Calculated properties

At the PBE+D3(BJ) level, an I dopant on a Se site (I$_{\mathrm{Se}}$) (site 1 of 3) in GaIn$_3$Se$_3$S [P3m1] (1 in 12) (remark: doubtful) shows a ΔE$_{sub}$ of 0.83 eV.